Calculated properties

a mean-field microkinetic model on r2SCAN+rVV10//rev-vdW-DF2 (worse than guessing on published processes) gives thermal ALD of Pt on Pt(111) from MeCpPtMe3, then H₂O₂ (doses: 10 Pa for 2 s then 100 Pa for 10 s, with 5 s purges) (remark: this model missed its lab check; the model has no sink for the precursor's carbon, so any that stays limits growth; saturation is unsure, as dense layers rebuild the surface; no growth of Pt, with solid C favoured; that may be false, as this functional puts deposition too far uphill) a net growth per cycle (GPC) of Pt at 100 °C of 0.00 atoms/nm².